Calculated properties

an O vacancy near the interface of amorphous HfO2 on amorphous InGaZn4O7, 4.0 Å into the amorphous InGaZn4O7 from interface 1, at a site bonded to 1 In + 3 Zn by TASK (remark: one site in one model; the glass itself may hold the carrier; a nearby site is lower; a lower state of another sort isn't counted; not converged with the cell's size; a lower structure may be missing; the same calculation in HSE06 missed its lab check) => transition level above valence band of amorphous InGaZn4O7 (+2/0) 1.53 eV
oxygen vacancy (V_O) close to the interface between amorphous Al₂O₃ and amorphous InGaZn₄O₇, 0.2 Å into the amorphous Al2O3 from interface 1, at a site bonded to 1 Al + 1 Ga + 2 Zn by TASK (remark: one site in one model; a metastable level in HSE06; a nearby site is lower; a lower state of another sort isn't counted; not converged with the cell's size; the same calculation in HSE06 missed its lab check) => transition level above valence band of amorphous InGaZn4O7 (+1/0) 1.26 eV